Computed values

Nb3Se4 (space group P63/m)
functional: r2SCAN
energy of formation: -1.03 eV/atom

Mo2Al3 (space group P-3m1)
functional: r2SCAN
energy of formation: -0.02 eV/atom

monoclinic NS2F8As (space group No. 11)
functional: r2SCAN+D4
energy of formation: -1.64 eV/atom

trigonal UMnNiO6 (space group No. 149)
functional: r2SCAN+U
energy of formation: -2.17 eV/atom